Computed values

formula & symmetry & system & functional & remark & result \\
\hline
gaseous Mo(NH2NH)Br3 & - & - & PW6B95-D3(BJ)//ωB97X-D3(BJ) & the singlet is spin-contaminated, so the true gap may be twice this & singlet–triplet energy difference (singlet minus triplet) 30.4 kJ/mol \\
rock-salt magnesium monoxide & - & $\mathrm{Ni_{Mg}}$ center, charge -1, spin 1/2, about D2h symmetry, nucleus: Ni with 6 O at 2.15 to 2.26 Å, part of the defect and with the most spin & r2SCAN on HSE06 geometries & - & net spin within the atom's Voronoi cell 0.932 electrons \\
NbAl$_3$ (niobium trialuminide) & I4/mmm, #139 & $\mathrm{Sc_{Al}}$ center, most stable of the symmetry-inequivalent sites & PBEsol on r2SCAN geometries & not checked against measurements & defect formation energy of dissolved Sc, chemical potentials fixed by bulk Sc and bulk Al 0.55 eV \\
fluorite calcium difluoride & - & $\mathrm{Rh_{Ca}}$ center & DD-RSH-CAM & less sure for a partly filled d or f shell; a charge may not be stable; the host's gap may be too wide & charge-state transition level (2-/3-) referenced to the VBM 12.22 eV; charge-state transition level (2-/3-) under the CBM 1.12 eV; charge-state transition level (3-/4-) referenced to the VBM 12.26 eV; charge-state transition level (3-/4-) under the CBM 1.09 eV \\
amorphous In-Zn oxide (In:Zn = 5:1) & - & O atom (bonded to 4 In; 3.56 Å from the defect) at an O vacancy holding two H (charge +2; as one H on metal and a hydroxyl; the missing O was bonded to 3 In; nearest metals In at 2.0 Å, In at 2.3 Å, In at 2.7 Å, Zn at 2.8 Å and In at 3.5 Å) & HSE06 on r2SCAN geometries & such values missed their lab check; a learned potential made the glass & C_Q(¹⁷O) 2.34 MHz \\
hexagonal lanthanum sesquioxide & P$\bar{3}$m1, #164 & $\mathrm{Y_{La}}$–$\mathrm{V_{O}}$ complex, q = -1, S = 1/2, 6-fold coordinated O site with a mean La–O distance of 2.73 Å, approximate C1 symmetry & DD-PBE0 on HSE06 geometries & this charge is never the stable one; the defect's images may have set the spin's place & total lanthanum spin population 0.44 electrons; total oxygen spin population 0.48 electrons; total yttrium spin population 0.08 electrons \\
HfC & Fm-3m & interstitial Mo & optB86b-vdW on r2SCAN geometries & not checked against measurements & Mo defect formation energy (reference: elemental bulk Mo) 9.84 eV \\
a-GaZnO (Ga:Zn = 1:1) & - & O atom (neighbours Ga at 1.92 Å (which has 4 O), Zn at 2.00 Å (4 O), Zn at 2.01 Å (4 O), Zn at 2.15 Å (4 O); 3.04 Å from the defect) at an O vacancy (charge 0; the missing O was bonded to 2 Ga and 1 Zn; nearest metals Ga at 1.7 Å, Zn at 1.9 Å, Ga at 2.9 Å, Ga at 3.0 Å and Ga at 3.6 Å), broadening width 1 eV, energies corrected to reproduce the experimental peak in ZnO & r2SCAN with a full core hole & not checked against measurements; a learned potential made the glass; includes a lasting rearrangement of the glass & absolute height of the 1st of 3 peaks in the oxygen K-edge absorption spectrum 1.22 Mb; oxygen K-edge photoabsorption cross section at peak 2 of 3 1.15 Mb; O K-edge absorption cross section at the 3rd of 3 peaks 0.45 Mb \\
single Cu atom adsorbed at an A-type, square-microfaceted step of Hf(0001) & - & - & transition-state theory on PBEsol & the same calculation in r2SCAN+rVV10 missed its lab check on barriers & terrace hopping rate per path at 25 °C 4.9e+09 s⁻¹; terrace hopping rate per path at 100 °C 1.6e+10 s⁻¹; terrace hopping rate per path at 250 °C 6.5e+10 s⁻¹ \\
a-InGaO (In:Ga = 2:1) & - & In atom (neighbours O at 2.08, 2.14, 2.17, 2.17, 2.24 and 2.29 Å; nearest metal Ga at 3.23 Å; 2.13 Å from the defect) at an O vacancy (charge +2; the missing O was bonded to 3 In; nearest metals In at 1.8 Å, In at 2.1 Å, In at 2.5 Å, In at 3.3 Å and Ga at 3.3 Å) & DFT (r2SCAN) & not checked against measurements; a learned potential made the glass; includes a lasting rearrangement of the glass; without the cell's charged background, about 0.2 eV higher per unit of positive charge; with the core hole its sign may differ & initial-state ΔBE(In 1s) vs. the In mean in the defect-free film -0.48 eV; initial-state ΔBE(In 1s) vs. the same atom without the defect -0.74 eV \\
α-gallium mononitride & - & $\mathrm{Li_{Ga}}$–$\mathrm{Si_{Ga}}$ complex, charge 0, Cs symmetry, local vibrational mode: the 7th highest of 11, in a phonon gap & DFT (r2SCAN) & - & kinetic energy distribution (KED) fraction for the Si atom in the defect 0.40; proportion of the vibrational mode's kinetic energy carried by an N neighbour 1.79 Å away from the Si of the defect (greatest share of 3 such neighbours) 0.12; fraction of the mode's kinetic energy on an N atom 1.79 Å from the defect's Si (2nd largest fraction among 3 such atoms) 0.06; kinetic energy distribution (KED) fraction for the 3rd most contributing of 3 N atoms located 1.79 Å from the defect Si 0.05; mode kinetic energy fraction on N at 2.29 Å from the defect's Li 0.05; mode kinetic energy fraction on N at 1.73 Å from the defect's Si 0.03 \\
FeF3(01-12) at its fivefold site & - & reaction Fe* + 3 F* + 2 HCl(g) → Fe vacancy + FeFCl2(g) + 2 HF(g) at a top Fe atom (originally bonded to 5 F), 1.33 nm² cell & RPBE//r2SCAN+rVV10 & r2SCAN+rVV10 missed its lab check on which materials etch & energy change of the overall reaction per etched atom 1.89 eV \\
wurtzite zinc monoxide & - & $\mathrm{Li_{Zn}}$–$\mathrm{S_{O}}$ complex, charge 0, spin 1/2, about Cs symmetry, nucleus: Li with 3 O at 1.87 to 1.88 Å and 1 S at 2.43 Å, part of the defect, 2.43 Å from the atom with the most spin & hybrid DFT (HSE06) & this charge is never the stable one & net p-electron spin within the atom's projector augmented-wave sphere 0.001 electrons \\
reactant complex of the gas-phase protolysis Al(CH3CH(CH3)O)(CH3)2 + N2H4 → Al(CH3CH(CH3)O)(NH2NH)(CH3) + CH4 & - & singlet spin state & ωB97X-D3(BJ) & - & scissile Al–C bond distance 1.97 angstrom; Mayer bond order of the reaction's scissile Al–C bond 1.09; scissile H–N bond distance 1.02 angstrom; Mayer bond order of the reaction's scissile H–N bond 0.94; Al–N distance (bond formed in the reaction) 2.08 angstrom; Mayer bond order (MBO) of the Al–N bond created during the reaction 0.54 \\
zinc-blende aluminium antimonide & - & $\mathrm{Fe_{i}}$ center, charge q = 0, 2S = 2, n$_{def}$ = 1×10²⁰ cm⁻³, T = 300 K, BTE-RTA & r2SCAN + T-matrix and Boltzmann transport & this method missed its lab check; leaves out scattering by the defect's spin or reorientation & upper cutoff frequency for 50% of the cumulative phonon thermal conductivity 1.4 THz; mean free path below which phonons carry 50% of the heat 250 nm \\
an O vacancy holding one H in amorphous Ga-Sn oxide (Ga:Sn = 1:1) & - & - & HSE06 (relaxed in HSE06) & a learned potential made the glass; not checked against measurements & standard deviation over sites of the lowest single-hop barrier, charge +1, from H on metal to a hydroxyl 0.21 eV \\
fluorine at the Σ3 (111) coherent twin boundary with a [1$\bar{1}$0] tilt axis in fcc aluminum & - & substitutional (Al replaced), solute loading 7.24 atoms per nm² & DFT (r2SCAN) & the solute's site lies off the boundary plane; the solute changed the boundary's structure & nearest-neighbour F–Al spacing (minimum) 1.84 angstrom; expansion normal to the boundary relative to the clean boundary 0.16 angstrom \\
reaction SiHCl$_3$* → SiCl$_3$* + H* on Si-terminated PtSi(011) (axes b < a < c) precovered with 17.7 Pt per nm² & - & cell cross-section 1.58 nm^2 & harmonic transition-state theory on optB88-vdW//rev-vdW-DF2 & the same calculation in rev-vdW-DF2 missed its lab check on clean surfaces' barriers; the saddle is mainly another motion than the bond's breaking; may be too fast, as any rise to the separated fragments isn't counted & reactive sticking coefficient at 300 °C (log10) 0.0 \\
MoP (molybdenum monophosphide) & P$\bar{6}$m2, #187 & free-standing (11$\bar{2}$0) nanofilm (thickness 1.13 nm), 7 atomic layers thick, top surface covered by an ordered nitrogen overlayer at 5.6 atoms nm⁻², T = 300 K, current ∥ [1$\bar{1}$00] & PBEsol on rescaled r2SCAN geometries & not checked against measurements; functionals differ widely on its moments & width-normalized ballistic conductance 4.42 G₀/nm; Sharvin conductance per unit area 0.304 ×10¹⁵ S/m²; ballistic conductance per unit area relative to bulk 0.491; σ/σ$_{bulk}$ in the constant relaxation time approximation with τ = τ$_{bulk}$ 0.154 \\
ordered Hf$_{0.5}$Zr$_{0.5}$O$_2$ & Pc, #7 & $\mathrm{N_{O}}$–$\mathrm{N_{O}}$ complex, polar orthorhombic phase, Hf and Zr in alternate (001) planes, charge +1, spin 1/2, on the O site with 1 Hf and 2 Zr at a mean 2.11 Å and the O site with 1 Hf and 2 Zr at a mean 2.11 Å, about C1 symmetry, nucleus: O with 2 Hf at 2.13 to 2.25 Å and 2 Zr at 2.13 to 2.26 Å, 3.13 Å from the atom with the most spin & DD-PBE0 on HSE06 geometries & - & Fermi contact hyperfine coupling a$_{iso}$ of ¹⁷O -4.11 MHz; ¹⁷O dipolar hyperfine coupling T (A∥ = a$_{iso}$ + 2T) -1.65 MHz; electric quadrupole interaction constant eQV_zz/h of O-17 -0.87 MHz; net spin within the atom's Voronoi cell 0.007 electrons \\
GaAs(110)-supported Nb_5 cluster (bare support) & - & most stable structure located, not reacted with the substrate & DFT (PBEsol) & the same calculation in r2SCAN+rVV10 missed its lab check; an atom lies within the surface; rests on an intact structure that is metastable against reacting with the surface & average adatom–adatom binding energy per atom of the cluster, isolated-adatom reference (positive = attractive) 1.27 eV; formation energy per atom relative to the bulk metal 1.26 eV; energy to split into supported clusters of 3 and 2 atoms 1.10 eV \\
amorphous oxide with a metal composition of In:Ga:Zn = 4:1:1 & - & In atom (with a share of the trapped electrons; neighbours O at 2.10, 2.12, 2.17 and 2.63 Å; nearest metal In at 2.95 Å; 3.96 Å from the defect) at interstitial H (charge -1; as a hydroxyl; nearest metals In at 2.5 Å, In at 2.7 Å, In at 2.8 Å, In at 3.2 Å and In at 3.3 Å) & LAK on r2SCAN geometries & such values missed their lab check, which had only other elements; a learned potential made the glass; metals trap two of the electrons, and in HSE06 such forms are almost never as stable as charge +1; includes a lasting rearrangement of the glass & ¹¹⁵In NQCC (C_Q) 186 MHz; EFG asymmetry parameter η 0.20 \\
zinc-blende SiGe & F-43m & Ag on Si's site, an ordered alloy, charge +1, spin 1, about Cs symmetry, nucleus: Ag with 4 Ge at 2.52 to 2.58 Å, part of the defect, 2.52 Å from the atom with the most spin & hybrid DFT (HSE06) & transition-metal guests' couplings missed their lab check; the orbital term is left out, and may be large & anisotropic ¹⁰⁷Ag hyperfine constant b (A$_∥$ = a + 2b) 7.39 MHz \\
Pt3Ti & Pm-3m & cleavage on the (100) plane, L12 structure, cut between atomic planes 1.96 Å apart, with Pt and Ti outermost on one side and Pt on the other & DFT (r2SCAN) & - & decohesion energy without relaxation at a separation of 1.4 Å beyond the equilibrium interplanar spacing 3.701 J m-2; decohesion energy without relaxation at a separation of 1.9 Å beyond the equilibrium interplanar spacing 4.338 J m-2; decohesion energy without relaxation at a separation of 2.6 Å beyond the equilibrium interplanar spacing 4.729 J m-2; decohesion energy without relaxation at a separation of 3.6 Å beyond the equilibrium interplanar spacing 4.894 J m-2; rigid separation energy in the large-separation limit 4.936 J m-2 \\